In7GaP8 (F-43m) was studied in HSE, where its calculated band gap equals 1.4 eV.
Within r2SCAN+rVV10, SiSeF8 (P-42_1m) is found to have a formation energy of -2.6 eV per atom.
AgPt2S3 (P4_2/mmc) was studied in r²SCAN, where its atomic volume equals 20 Å³ per atom.
FeRhO3 (Pna21) was studied in r2SCAN+U, where its maximum magnetic moment on an individual atom equals 3.88 Bohr magnetons, its μ0M equals 0.00 T and its magnetic energy difference ΔE = E_other − EFM (lowest-energy other order) equals -115 meV per magnetic atom.
Within r²SCAN, the (110) surface plane of Cr2IrO6 (P4_2/mnm) is found to have a WF of 6.1 eV.
CuAuSeO4 (P1) was studied in r2SCAN+rVV10, where its D_calc equals 7.31 g/cm^3, its E_hull (compound itself excluded from the hull) equals 56 meV/atom, its cohesive energy equals 3.73 eV per atom and its density of states at the Fermi level equals 0.05 per eV per atom.
Within r²SCAN, NaLiB4O7 (Fdd2) is found to have an atomic volume of 9 Å³ per atom.
Bi2IrO5 (Immm) was studied in r2SCAN+rVV10, where its D_calc equals 10.60 g/cm^3, its E_hull (compound itself excluded from the hull) equals 32 meV/atom, its cohesive energy equals 4.56 eV per atom and its density of states at the Fermi level equals 0.07 per eV per atom.
Within r²SCAN, the (0001) surface plane of BaCaSi (P-62m) is found to have a surface formation energy of 0.7 J/m2.
Y2MoO5 (P-1) was studied in r²SCAN, where its D_calc equals 5.62 g/cm^3, its E_hull (compound itself excluded from the hull) equals 48 meV/atom and its cohesive energy equals 6.73 eV per atom.
TiSn2O4 (C2/m) was studied in r2SCAN+rVV10, where its D_calc equals 5.41 g/cm^3 and its cohesive energy equals 5.50 eV per atom.
The (001) surface plane of FeWCl6 (Pmma) was studied in r2SCAN+U+rVV10 (remark: perhaps lowered by a distortion), where its surface formation energy equals 0.1 J/m2.
Nb2V4InSn (P4/mmm) was studied in r²SCAN, where its calculated band gap equals 0.0 eV.
cubic cesium tin tribromide was studied in r²SCAN, where its magnetization M equals 0.0 μ_B/atom.
SrCoMoN3 (C2/m) was studied in r²SCAN (remark: the magnetic order is undecided), where its magnetization M equals 0.0 μ_B/atom.
Within r²SCAN, MoFe (R-3m) is found to have a shear modulus of 80 GPa and a modulus of elasticity of 211 GPa.
Within PBEsol+DMFT at 600 K with a fixed double counting, La8Fe4Ti4GeAsP2N12 (Pmm2) (double counting: fixed, bands: pbesol, kelvin: 600) is found to have a proportion of states on the magnetic ions at the poorer edge of the DMFT band gap, defined as 0 if the gap is absent or set by a broad band of 0.00 %.
AlSi3C3N (P3m1) was studied in r²SCAN, where its atomic volume equals 10 Å³ per atom.
BiGaO3 (Cm) was studied in HSE, where its calculated Eg (direct) equals 3.92 eV.
Within r2SCAN+rVV10, the (310) surface of AsCl5 (P4/nmm) (remark: perhaps lowered by a distortion) is found to have a surface formation energy of 0.1 J/m2.
NiPd2 (Immm) (j: 0.1, double counting: fixed, bands: pbesol, kelvin: 600) was studied in PBEsol+DMFT at 600 K with J = 0.1 eV and a fixed double counting, paramagnetic, where its paramagnetic DMFT band gap equals 0.0 eV, its DMFT mass renormalization equals 2.00, its DMFT Sommerfeld coefficient per mole of formula units equals 32.1 mJ/(mol K²), its largest screened local moment along one axis from paramagnetic DMFT equals 0.70 Bohr magnetons and its largest unscreened (instantaneous) local moment along one axis within DMFT equals 1.03 Bohr magnetons.
Within the RPA on formation and cohesion (on r2SCAN's orbitals), Al2ZrO5 (Cmcm) is found to have a cohesive energy in the random-phase approximation of 6.48 eV per atom.
MgFe8Ga2TiO16 (I-42d) was studied in r2SCAN+U, where its formation energy equals -2.0 eV per atom.
Within r²SCAN, MgAu3Al5 (Imm2) is found to have a D_calc of 7.46 g/cm^3, an E_hull (compound itself excluded from the hull) of 18 meV/atom, a cohesive energy of 3.80 eV per atom and a density of states at the Fermi level of 0.32 per eV per atom.
Within r²SCAN, the (10-13) surface of Mn4GaGe (P-6m2) is found to have a surface formation energy of 1.4 J/m2.
Within r2SCAN+rVV10, the (001) surface plane of LaBiOSeS (P4/nmm) is found to have an E_vac − E_VBM of 5.2 eV.
Within HSE, SiOS (I212121) is found to have a calculated band gap of 4.6 eV.
Cu6InP3 (Imm2) was studied in r2SCAN+rVV10, where its magnetization M equals 0.0 μ_B/atom.
Ti4O3N2 (Immm) was studied in r²SCAN, where its D_calc equals 4.92 g/cm^3, its E_hull (compound itself excluded from the hull) equals 4 meV/atom, its cohesive energy equals 6.71 eV per atom and its density of states at the Fermi level equals 0.36 per eV per atom.
WCuSi2 (P21/m) was studied in r²SCAN, where its formation energy equals 0.1 eV per atom.
CaC2 (calcium acetylide) (P2) was studied in r²SCAN, where its D_calc equals 2.19 g/cm^3, its E_hull (compound itself excluded from the hull) equals 157 meV/atom and its cohesive energy equals 5.85 eV per atom. Experimentally, CaC2 (tetragonal, I4/mmm) has a density of 2.2 g/cm³.
Within r2SCAN+U, Ni3MoO6 (C2/m) is found to have a magnetization M of 0.2 μ_B/atom.